- anti-CdI2-type Ti2O [P-3m1], (10-10) surface, 10.2 Å film: PBEsol work function φ 3.7 eV
- Ni2AuSn [Fm-3m, cubic], neutral Au vacancy, 32 atoms per supercell: PW91 near-Fermi-level density of states (DOS, window half-width ≈ 0.4 eV) 0.593 states/eV per atom